{"compound": "Li3AlSiO5", "space_group": "Pna21", "method": "DFT-r2SCAN", "incompressibility [GPa]": 90}